Simulation summary

We ran B3LYP on Pb substituting for Bi (site 3 of 4) in Bi4I3Br in Cm (1 in 12) (remark: doubtful) and found that its calculated widest gap in the density of states around E$_{F}$ is 0.856 eV.
We ran GGA-PBE on the Ge$_\text{Si}^{0}$ defect (site 2 of 3) in ordered Si$_{1.5}$Ge$_{0.5}$C in P2$_{1}$ (periodic cell with 24 atoms) and found that its average DOS within approximately ±0.4 eV of the Fermi level is 0.121 states/eV per atom.
When IrNiGe$_{2}$ (100) in Pmn2$_{1}$ (slab thickness = 7.3 Å) is calculated with SevenNet-l3i5 (machine-learned potential), the surface energy σ is 1.20 J m⁻².
When ScAu$_{2}$ in I4/mmm is calculated with WC, the average DOS within approximately ±0.2 eV of the Fermi level is 0.361 states/eV per atom and the Fermi-surface average of v$_{F}$ is 5.778 10⁵ m/s.
When In$_{5}$GaN$_{6}$ (10$\bar{1}$0) in P31m (slab thickness = 5.2 Å) is calculated with optB88-vdW (remark: doubtful: it includes the strain energy of another functional's geometry), the surface energy σ is 1.62 J m⁻².
We ran GGA-PBEsol on Ti$_{4}$SiPd (11$\bar{2}$0) in P$\bar{6}$m2 (slab thickness = 9.0 Å) and found that its average DOS within approximately ±0.2 eV of the Fermi level is 1.531 states/eV per atom.
When MoSTe in R3m is calculated with rVV10, the volume per atom is 22.0 Å³/atom.
When the V$_\text{Ti}^{0}$ defect in TiNbC$_{2}$ in P4/mmm (32-atom supercell, referenced to the pure elements) is calculated with PET-OMat-S (machine-learned potential), the formation energy is 5.95 eV.